Crystal, Case, Theory, Remark, min E_seg vs. substitutional solute in bulk RuAl (E_seg < 0: segregation favored) [eV]
"RuAl (CsCl prototype), Σ3 (112)[1-10] symmetric tilt grain boundary, S on Ru site", 0.87 nm² per solute atom, DFT-PBEsol, not checked against measurements, -1.00